DFT results

1. WMo2Ni2 (space group I4mm), uniaxial strain ∥ [001]: -1.6%: r2SCAN meta-GGA density of states within about 0.2 eV of the Fermi level 0.307 states/eV per atom, energy relative to the unstrained cell 4.531 meV/atom, uniaxial stress, positive in tension -6.669 GPa
2. NbW2CN2 (space group Amm2): DFT-LDA density of states within about 0.2 eV of the Fermi level 0.320 states/eV per atom
3. SrZn3Ga (space group I4mm): DFT (PBEsol) density of states within about 0.2 eV of the Fermi level 0.450 states/eV per atom
4. La2NiAuGe4 (space group Amm2): mBEEF density of states within about 0.2 eV of the Fermi level 0.331 states/eV per atom
5. Ni5Co2Sn (space group I4/mmm): PBEsol+SOC density of states within about 0.2 eV of the Fermi level 1.036 states/eV per atom, largest spin moment on one atom 1.698 μB, largest orbital moment on one atom, in size 0.086 μB
6. HfTe (space group P4/nmm), +2.4% equibiaxial strain in (001): rVV10 density of states within about 0.2 eV of the Fermi level 0.679 states/eV per atom, mean Fermi velocity 2.976 10⁵ m/s, energy relative to the unstrained cell 17.28 meV/atom, mean in-plane stress, positive in tension 4.356 GPa
7. WCo3Si5 (space group I-4m2), +1.6% equibiaxial strain in (001): PBEsol+SOC density of states within about 0.2 eV of the Fermi level 0.283 states/eV per atom
8. ScNb4Fe5 (space group P4/mmm): DFT (PBEsol) density of states within about 0.2 eV of the Fermi level 0.825 states/eV per atom, spin polarisation near the Fermi level 62.31 %, largest spin moment on one atom 1.175 μB
9. Mo2Mn (space group I4/mmm): DFT (PBEsol) (remark: not the ground state) density of states within about 0.2 eV of the Fermi level 1.204 states/eV per atom, mean Fermi velocity 3.747 10⁵ m/s, spin polarisation near the Fermi level 38.33 %, largest spin moment on one atom 1.129 μB
10. Eu2MnH6 (space group P-3m1): r2SCAN meta-GGA (remark: doubtful: it relaxed to a cell whose proportions differ from the given one's by over 8%) density of states within about 0.2 eV of the Fermi level 0.374 states/eV per atom, spin polarisation near the Fermi level 3.32 %, largest spin moment on one atom 6.587 μB
11. BaSrIrZn6 (space group P3m1): r2SCAN meta-GGA density of states within about 0.2 eV of the Fermi level 0.448 states/eV per atom, shear modulus (Hill average) 16.28 GPa, Young's modulus (Hill average) 42.64 GPa, elastic constant C11 49.63 GPa, elastic constant C12 18.46 GPa, elastic constant C13 38.12 GPa
12. ReNiSn (space group F-43m), in the MnNiSn lattice: PBEsol+SOC density of states within about 0.2 eV of the Fermi level 1.320 states/eV per atom, largest spin moment on one atom 1.193 μB, largest orbital moment on one atom, in size 0.041 μB
13. epsilon-TiO, -1.5% equibiaxial strain in (0001): AM05 (remark: doubtful: the average over energy may be far from the value at the Fermi level itself, and can even change the other way) density of states within about 0.2 eV of the Fermi level 0.180 states/eV per atom
14. Pd5PbAs (space group P4/mmm), -2.4% biaxial strain parallel to (001), zero out-of-plane strain: DFT (PBEsol) (remark: doubtful) density of states within about 0.2 eV of the Fermi level 0.376 states/eV per atom, energy relative to the unstrained cell 23.17 meV/atom
15. Cs3O4F (space group I4/mmm), under an applied pressure of 8 GPa: r2SCAN meta-GGA density of states within about 0.2 eV of the Fermi level 1.006 states/eV per atom
16. IrRu5 (space group Cmmm), -2% equibiaxial strain in (001): DFT (PBEsol) density of states within about 0.2 eV of the Fermi level 0.953 states/eV per atom, energy relative to the unstrained cell 21.96 meV/atom, mean in-plane stress, positive in tension -12.84 GPa